DFT results

crystal & symmetry & functional & remark & net magnetization [μ_B/atom] \\
\hline
Mg$_2$Cr$_5$C$_3$ & #166 & r²SCAN & the magnetic order is undecided & 0.00 \\
VMn$_2$GeC & #63 & r²SCAN & - & 0.99 \\
CeVF6 & C2/m & r2SCAN+U & the magnetic order is undecided & 0.38 \\
RbTiCdAs2 & I-4m2 & r²SCAN & the magnetic order is undecided & 0.20 \\